According to HSE06 hybrid DFT, the (0001) facet of GeO₃Sn in R3̄, no. 148 (top layer Sn, then 3 O, from the bulk band edges) has an electron affinity of 2.3 eV. At the r2SCAN meta-GGA level, the (010) facet of thallium copper hafnium sulfide (TlCuHfS₃) in Cmcm, no. 63 (top layer Tl, then 2 S, from the bulk band edges) shows an electron affinity of 3.2 eV. At the r2SCAN meta-GGA level, the (011) facet of copper manganese chromium oxide (CuMnCrO₄) in Imma, no. 74 (top layer Mn, then Cu, from the bulk band edges) shows an electron affinity of 2.3 eV. According to HSE06 hybrid DFT, the (110) facet of Ag₂O₄SiZn in I4̄, no. 82 (top layer half a layer of AgZn, then O, from the bulk band edges) has an electron affinity of 4.5 eV. At the r2SCAN meta-GGA level, the (0001) facet of AsO₆SbZn in P3̄1c, no. 163 (top layer half a layer of Zn, then 3 O, from the bulk band edges) shows an electron affinity of 5.4 eV. At the HSE06 hybrid DFT level, the (001) facet of AsGeP in P2₁, no. 4 (top layer As, then P, from the bulk band edges) shows an electron affinity of 4.2 eV. At the HSE06 hybrid DFT level, the (001) facet of matlockite-type BaClF in P4/nmm, no. 129 (top layer Cl, then Ba, from the bulk band edges) shows an electron affinity of 1.5 eV. According to r2SCAN meta-GGA, the (11-1) surface of Ba2NdBiO6 in C2/m (ending in O over NdBiO2, from the bulk band edges) (remark: 4f levels left out) has an electron affinity of 2.8 eV.